First-principles data

Crystal  Symmetry  Case  Method  Remark  Result
orthorhombic RuTiSi(100) surface  Pnma, orthorhombic  12.1 Å slab  DFT (PBEsol)  -  work function 4.69 eV
Fe6MgGe4  -  (0001) slab, thickness ≈ 13 Å, indices referred to the ordered cell  hybrid DFT (HSE06)  -  calculated band gap 0.00 eV
hexagonal PdBaTe  P-6m2, hexagonal  neutral vacancy on the Ba sublattice (site 2 of 2), relative to the pure elements, supercell of 36 atoms  DFT (PBEsol)  -  formation energy 3.54 eV
monoclinic Sb2AsSe2  C2/m, monoclinic  2D slab, 2-layer  HSE12s+SOC  -  electron affinity 3.78 eV
tetragonal AlFe5Ti4  P4/mmm, tetragonal  -  DFT (PBEsol)  -  bulk modulus 207 GPa
CaZn2AlSi  Imm2  -  PET-OMat-S (machine-learned potential)  -  bulk modulus 64 GPa
trigonal HgRbCsF6  P3m1, trigonal  neutral H at an interstitial site, 27-site supercell  r2SCAN+SOC  doubtful: the cells may differ in a second way, such as a distortion that only some of them made, so their differences needn't come from the stated change  density of states within about 0.4 eV of the Fermi level 0.442 states/eV per atom
AgAl8  I4/mmm  (001) surface, 8.0 Å film  EAM (force field)  -  surface energy 0.95 J/m²
CoPdO2 delafossite  -  neutral C at an interstitial site, relative to the pure elements, supercell of 28 atoms  DFT (LDA)  doubtful: it includes the strain energy of another functional's geometry  formation energy 3.21 eV
rhombohedral Sc8C3Se3O  R-3m, rhombohedral  B substituting for C, sublattice concentration 1/6  DFT (r2SCAN)  -  density of states within about 0.4 eV of the Fermi level 0.349 states/eV per atom
orthorhombic IrB(100) surface  Pnma, orthorhombic  11.5 Å slab  DFT (PBEsol)  -  mean distance to the nearest neighbour 2.087 Å; distance between the film's outermost nuclei 10.02 Å; shortest distance between two atoms 2.037 Å
hcp Co  P63/mmc  Ge substituting for Co, 6.25% Ge  PBEsol+DMFT  -  largest lasting moment of a d shell in the paramagnet 0.660 μB; largest instantaneous moment of a d shell 1.589 μB